DFT results

We ran PBEsol ΔSCF on r2SCAN+rVV10 geometries on a surface Mo atom (bonded to O and 10 Mo, and to N of the adsorbate; 1.1 Å below the adsorbate-free surface's top heavy atom; one of 2 alike) beside intact adsorbed NH2 on half-monolayer (2×1) phase of O in triply coordinated sites on Mo(110) (surface coverage 0.89 nm⁻²) and found that its Mo 3d5/2 core-level binding energy (CLBE, Fermi-level reference, aligned to one measured peak) is 228.09 eV and its Mo 3d5/2 BE shift from the substrate signal is 0.19 eV.